HSEsol gives SeOCl2 in P21/m (at 1 GPa) an onset of strong absorption (10 per μm) of 4.355 eV, a reflectance at 589 nm of 12.65 %, a refractive index at 589 nm of 2.104, an extinction coefficient at 589 nm of 0.000, a refractive index at 193 nm of 1.492 and an extinction coefficient at 193 nm of 1.146.
DD-RSH-CAM gives Cs3TlF6 in I4/mmm, no. 139 an onset of strong absorption (10 per μm) of 9.432 eV, a reflectance at 589 nm of 2.872 %, a refractive index at 589 nm of 1.408, an extinction coefficient at 589 nm of 0.000, a refractive index at 193 nm of 1.469 and an extinction coefficient at 193 nm of 0.000.
TASK predicts that BaSrO4 in C2/m (at 16 GPa) has an onset of strong absorption (10 per μm) of 8.127 eV, a reflectance at 589 nm of 8.475 %, a refractive index at 589 nm of 1.821, an extinction coefficient at 589 nm of 0.000, a refractive index at 193 nm of 2.027 and an extinction coefficient at 193 nm of 0.017.
PBEsol gives Mg2AlBiO6 in R3, no. 146 an onset of strong absorption (10 per μm) of 2.348 eV, a reflectance at 589 nm of 21.46 %, a refractive index at 589 nm of 2.690, an extinction coefficient at 589 nm of 0.289, a refractive index at 193 nm of 2.478 and an extinction coefficient at 193 nm of 0.300.
revTPSS gives InAl3As3P in Amm2 (+1.5% shear strain between [100] and [001]) an onset of strong absorption (10 per μm) of 2.542 eV, a reflectance at 589 nm of 33.14 %, a refractive index at 589 nm of 3.703, an extinction coefficient at 589 nm of 0.184, a refractive index at 193 nm of 1.250 and an extinction coefficient at 193 nm of 2.618.
PBEsol predicts that C40 MoSi2 has an onset of strong absorption (10 per μm) of 1.235 eV, a reflectance at 589 nm of 52.63 %, a refractive index at 589 nm of 4.713, an extinction coefficient at 589 nm of 2.676, a refractive index at 193 nm of 2.123 and an extinction coefficient at 193 nm of 3.565. In the lab, MoSi2 (C11b, I4/mmm) shows a refractive index of 2.991 (single crystal, at 400 nm, along c, ellipsometry).
HSE06 gives ordered PbZnSe0.5Te1.5 in P-4m2, no. 115 (at 1.5 GPa) an onset of strong absorption (10 per μm) of 1.787 eV, a reflectance at 589 nm of 33.95 %, a refractive index at 589 nm of 3.712, an extinction coefficient at 589 nm of 0.524, a refractive index at 193 nm of 1.337 and an extinction coefficient at 193 nm of 2.043.
MN15 predicts that ordered Cd0.75Hg0.25S in R3m, no. 160 (remark: doubtful: the result may have an error that comes from the set-up or the analysis) has an onset of strong absorption (10 per μm) of 3.078 eV.
DD-PBE0 gives ordered AlSb0.5P0.5 in I-42d, no. 122 an onset of strong absorption (10 per μm) of 2.810 eV, a reflectance at 589 nm of 29.43 %, a refractive index at 589 nm of 3.366, an extinction coefficient at 589 nm of 0.125, a refractive index at 193 nm of 1.327 and an extinction coefficient at 193 nm of 2.599.
DD-RSH-CAM gives wolframite InTaO4 in P2/c, no. 13 (+2% biaxial strain in the (010) plane) an onset of strong absorption (10 per μm) of 6.484 eV, a reflectance at 589 nm of 11.07 %, a refractive index at 589 nm of 1.997, an extinction coefficient at 589 nm of 0.000, a refractive index at 193 nm of 2.749 and an extinction coefficient at 193 nm of 0.105.
GW (G0W0 from HSE06) predicts that Mg2Zn2SeTe3 in P-4m2 has an onset of strong absorption (10 per μm) of 3.841 eV, a reflectance at 589 nm of 17.69 %, a refractive index at 589 nm of 2.452, an extinction coefficient at 589 nm of 0.000, a refractive index at 193 nm of 2.397 and an extinction coefficient at 193 nm of 2.450.
HSE06 gives Sr2SnO4 in P42/ncm (-0.5% uniaxial strain along [001]) an onset of strong absorption (10 per μm) of 5.667 eV, a reflectance at 589 nm of 8.677 %, a refractive index at 589 nm of 1.835, an extinction coefficient at 589 nm of 0.000, a refractive index at 193 nm of 2.175 and an extinction coefficient at 193 nm of 0.232.
HSE06 predicts that Ca2OsBiO6 in R-3, no. 148 (-2% biaxial strain in the (0001) plane) has an onset of strong absorption (10 per μm) of 2.549 eV, a reflectance at 589 nm of 21.14 %, a refractive index at 589 nm of 2.696, an extinction coefficient at 589 nm of 0.113, a refractive index at 193 nm of 2.193 and an extinction coefficient at 193 nm of 0.855.
PBE0 predicts that HfOI2 in R3m, no. 160 (at 1 GPa) has an onset of strong absorption (10 per μm) of 3.972 eV, a reflectance at 589 nm of 21.03 %, a refractive index at 589 nm of 2.694, an extinction coefficient at 589 nm of 0.000, a refractive index at 193 nm of 2.077 and an extinction coefficient at 193 nm of 1.337.
PBEsol predicts that CaSnO3 in R-3, no. 148 has an onset of strong absorption (10 per μm) of 4.046 eV, a reflectance at 589 nm of 12.26 %, a refractive index at 589 nm of 2.078, an extinction coefficient at 589 nm of 0.000, a refractive index at 193 nm of 2.429 and an extinction coefficient at 193 nm of 0.534.
DD-PBE0+SOC predicts that HfSn3O8 in P422, no. 89 has an onset of strong absorption (10 per μm) of 4.848 eV, a reflectance at 589 nm of 12.02 %, a refractive index at 589 nm of 2.062, an extinction coefficient at 589 nm of 0.000, a refractive index at 193 nm of 2.445 and an extinction coefficient at 193 nm of 0.483.
Hartree-Fock predicts that Nb2S5 in Pnma, no. 62 has an onset of strong absorption (10 per μm) of 7.741 eV, a reflectance at 589 nm of 14.94 %, a refractive index at 589 nm of 2.260, an extinction coefficient at 589 nm of 0.000, a refractive index at 193 nm of 2.754 and an extinction coefficient at 193 nm of 0.000.
revPBE0 gives K2PdS2 in Cmc21, no. 36 an onset of strong absorption (10 per μm) of 3.892 eV, a reflectance at 589 nm of 14.50 %, a refractive index at 589 nm of 2.230, an extinction coefficient at 589 nm of 0.000, a refractive index at 193 nm of 2.173 and an extinction coefficient at 193 nm of 0.888.
GW (G0W0 from HSE06) gives alpha-YSF an onset of strong absorption (10 per μm) of 4.783 eV, a reflectance at 589 nm of 16.66 %, a refractive index at 589 nm of 2.379, an extinction coefficient at 589 nm of 0.000, a refractive index at 193 nm of 3.076 and an extinction coefficient at 193 nm of 1.073.
DD-RSH-CAM gives PF3 in Ama2, no. 40 an onset of strong absorption (10 per μm) of 11.27 eV, a reflectance at 589 nm of 2.089 %, a refractive index at 589 nm of 1.338, an extinction coefficient at 589 nm of 0.000, a refractive index at 193 nm of 1.389 and an extinction coefficient at 193 nm of 0.000.
N12 predicts that CuCd2InS4 in Cm has an onset of strong absorption (10 per μm) of 2.494 eV, a reflectance at 589 nm of 21.54 %, a refractive index at 589 nm of 2.699, an extinction coefficient at 589 nm of 0.276, a refractive index at 193 nm of 2.254 and an extinction coefficient at 193 nm of 1.517.
r2SCAN gives trirutile Ta2VO6 (+3% biaxial strain in the (001) plane) (remark: not the ground state) an onset of strong absorption (10 per μm) of 1.428 eV, a reflectance at 589 nm of 18.83 %, a refractive index at 589 nm of 2.061 and a refractive index at 193 nm of 2.180.
r2SCAN predicts that ordered Hf2Zr0.5Ti0.5N2O3 in Cm, no. 8 (at 4 GPa) has an onset of strong absorption (10 per μm) of 2.970 eV, a reflectance at 589 nm of 18.81 %, a refractive index at 589 nm of 2.531, an extinction coefficient at 589 nm of 0.000, a refractive index at 193 nm of 2.445 and an extinction coefficient at 193 nm of 1.035.
GW (G0W0 from HSE06) gives Y6ScInN8 in P2/m an onset of strong absorption (10 per μm) of 2.229 eV, a reflectance at 589 nm of 29.25 %, a refractive index at 589 nm of 3.330, an extinction coefficient at 589 nm of 0.278, a refractive index at 193 nm of 2.513 and an extinction coefficient at 193 nm of 1.229.